Calculated properties

Calculations on initially bare Ru(10-10), after adsorbing 17.4 F per nm² (0.92 nm² cell) with rev-vdW-DF2//r2SCAN+rVV10 (remark: a rebuilt layer, which a real surface needn't reach; its electronic state is in doubt; r2SCAN+rVV10 missed its lab check on level shifts; r2SCAN+rVV10's magnetism here may be an artefact) yield a surface work function of 7.48 eV and a Φ(modified) − Φ(unmodified) of 2.46 eV.
With PBEsol on rescaled r2SCAN geometries, we obtain for a freestanding [0001]-oriented nanowire, 1.07 nm in diameter, of hexagonal Ti [P63/mmc] (24-atom repeat unit) (remark: this method missed its lab check on elements' work functions) a Φ of 3.40 eV.
With rev-vdW-DF2, we obtain for an adlayer of NH3 on Al-terminated D023-ZrAl3(110) (1.47 nm² cell) a work function Φ at 0.7 nm⁻² of 3.61 eV, a mean net charge per adsorbate from Bader analysis, coverage 0.7 per nm² of -0.05 e, a work function Φ at 2.7 nm⁻² of 2.33 eV, a mean net charge per adsorbate from Bader analysis, coverage 2.7 per nm² of -0.11 e, a work function Φ at 4.1 nm⁻² of 2.18 eV and a mean net charge per adsorbate from Bader analysis, coverage 4.1 per nm² of -0.18 e.
With RPBE on rescaled r2SCAN geometries, we obtain for a free-standing (100) nanofilm (thickness 1.8 nm) of cubic HfN [Fm-3m] (8-layer slab) (remark: this method missed its lab check on elements' work functions) a Φ of 2.09 eV.
With rev-vdW-DF2, we obtain for an adlayer of vtms on Al/Cu-terminated θ-CuAl2(101) (1.41 nm² cell, vtms: vinyltrimethylsilane, SiC5H12) a work function Φ at 2.8 nm⁻² of 4.03 eV and a mean net charge per adsorbate from Bader analysis, coverage 2.8 per nm² of -1.20 e.
Calculations on initially bare ZrN(100) with 4.8 N per nm² removed and 2 O put in place of each (surface area of 0.84 nm² per cell) with RPBE//r2SCAN+rVV10 (remark: a rebuilt layer, which a real surface needn't reach) yield a surface work function of 3.25 eV and a Φ(modified) − Φ(unmodified) of 1.12 eV.
With r2SCAN+rVV10, we obtain for initially bare CoSi2(111), ending in a Si-Co-Si trilayer, after adsorbing 12.8 Br per nm² (1.10 nm² cell) (remark: a rebuilt layer, which a real surface needn't reach) a surface work function of 5.01 eV and a Φ(modified) − Φ(unmodified) of -0.32 eV.
Calculations on a freestanding [111]-oriented nanowire, 0.56 nm in diameter, of cubic OsSi [Pm-3m] (10 atoms per unit cell, composition Os5Si5) with RPBE on rescaled r2SCAN geometries (remark: this method missed its lab check on elements' work functions; partly reconstructed from the ideal cut) yield a Φ of 4.71 eV.
With RPBE//r2SCAN+rVV10, we obtain for the Nb(110) surface carrying 19.6 adsorbed hydrogen atoms per nm², with no termination before adsorption (surface area of 0.92 nm² per cell) (remark: r2SCAN+rVV10 missed its lab check on level shifts) a surface work function of 4.17 eV and a Φ(modified) − Φ(unmodified) of -0.21 eV.
With RPBE on rescaled r2SCAN geometries, we obtain for a free-standing (112) nanofilm (thickness 1.13 nm) of tetragonal NbAs [I41md] (non-symmetric slab, 10 layers of atoms, niobium-terminated upper face decorated with ordered hydrogen adatoms at an areal density of 3.2 nm⁻²) (remark: this method missed its lab check on elements' work functions) an electron work function W, mean of the top and bottom sides of 4.08 eV.
With RPBE on rescaled r2SCAN geometries, we obtain for a free-standing (100) nanofilm (thickness 1.06 nm) of cubic TiN [Fm-3m] (slab of 5 atomic layers, ordered N adlayer (5.6 atoms/nm²) on the top surface) (remark: this method missed its lab check on elements' work functions) an electron work function W, mean of the top and bottom sides of 3.57 eV.
With RPBE//r2SCAN+rVV10, we obtain for the Al(100) surface carrying 18.9 adsorbed sulfur atoms per nm², with no termination before adsorption (surface area of 1.27 nm² per cell) (remark: a rebuilt layer, which a real surface needn't reach; r2SCAN+rVV10 missed its lab check on level shifts) a surface work function of 4.54 eV and a Φ(modified) − Φ(unmodified) of 0.30 eV.
Calculations on a freestanding [10-10]-oriented nanowire, 0.65 nm in diameter, of trigonal Pt2Al3 [P-3m1] (15 atoms per unit cell, composition Al9Pt6) with RPBE on rescaled r2SCAN geometries (remark: this method missed its lab check on elements' work functions; partly reconstructed from the ideal cut) yield a Φ of 4.26 eV.
With r2SCAN+rVV10, we obtain for W(110)-(2×1)-O (0.5 ML, threefold hollow sites) after adsorption of 14.2 F atoms/nm² (surface area of 1.13 nm² per cell) (remark: a rebuilt layer, which a real surface needn't reach; this method missed its lab check on level shifts) a surface work function of 6.33 eV and a Φ(modified) − Φ(unmodified) of 1.20 eV.
Calculations on a free-standing (100) nanofilm (thickness 0.67 nm) of cubic TaC [Fm-3m] (3-layer slab) with RPBE on rescaled r2SCAN geometries (remark: this method missed its lab check on elements' work functions) yield a Φ of 3.35 eV.
Calculations on a free-standing (111) nanofilm (thickness 3.95 nm) of cubic Rh [Fm-3m] (18-layer slab) with PBEsol on rescaled r2SCAN geometries (remark: this method missed its lab check on elements' work functions) yield a Φ of 5.29 eV.
With r²SCAN, we obtain for a freestanding [10-10]-oriented nanowire, 0.56 nm in diameter, of hexagonal Al3Ir [P63/mmc] (12 atoms per unit cell, composition Al9Ir3) (remark: this method missed its lab check on elements' work functions; partly reconstructed from the ideal cut; counted from a Fermi level inside its gap) a Φ of 4.21 eV.
With rev-vdW-DF2, we obtain for an adlayer of CH3CH(CH2)CH3 on Al/Cu-terminated η2-CuAl(001) (axes b < c < a) (1.23 nm² cell) (remark: the surface itself rearranges; a forced packing, past saturation) a work function Φ at 6.5 nm⁻² of 4.29 eV and a mean net charge per adsorbate from Bader analysis, coverage 6.5 per nm² of -0.67 e.
With rev-vdW-DF2//r2SCAN+rVV10, we obtain for the surface formed by adsorbing 7.1 S per nm² on clean NiSi(010) (Miller indices in the Pnma cell whose shortest axis is b) (surface area of 1.13 nm² per cell) (remark: a rebuilt layer, which a real surface needn't reach; the starting surface has a lower form) a surface work function of 5.15 eV and a Φ(modified) − Φ(unmodified) of 0.28 eV.
Calculations on an adsorbed layer of NH2 on Al-terminated Ni2Al3(10-11) (in-plane cell area 1.21 nm²) with rev-vdW-DF2 (remark: the surface itself rearranges; at best metastable in rev-vdW-DF2) yield a work function Φ at 14.9 nm⁻² of 2.64 eV and a mean net charge per adsorbate from Bader analysis, coverage 14.9 per nm² of -0.86 e.
Calculations on a free-standing 5.05 nm thick (110) film of RhAl [Pm-3m] (24 atomic layers) with PBEsol on rescaled r2SCAN geometries (remark: this method missed its lab check on elements' work functions) yield a Φ of 4.99 eV.
Calculations on a free-standing (100) nanofilm (thickness 1.12 nm) of orthorhombic PdSi [Pnma] (16 atomic planes, both surfaces ending in Si 0.97 Å above the adjacent Pd plane as cut) with PBEsol on rescaled r2SCAN geometries (remark: this method missed its lab check on elements' work functions) yield a Φ of 4.90 eV.
With PBEsol on rescaled r2SCAN geometries, we obtain for a free-standing 0.42 nm diameter [100] nanowire of ZrSi2 [Cmcm] (3 atoms per repeat, as ZrSi2) (remark: this method missed its lab check on elements' work functions) a Φ of 3.95 eV.
With rev-vdW-DF2, we obtain for Ir(100) with an adlayer of Si atoms (in-plane cell area 1.19 nm²) (remark: at best metastable in rev-vdW-DF2) a work function Φ at 13.4 nm⁻² of 4.71 eV and a mean net charge per adsorbate from Bader analysis, coverage 13.4 per nm² of 0.66 e.